Calculated properties

crystal  symmetry  method  remark  result
Y3Pd4As4  Immm  HISS  -  calculated electronic band gap 0.0 eV
CrCo₅  P6̄2m  DFT (PBEsol)  doubtful  atomic volume 10 Å³ per atom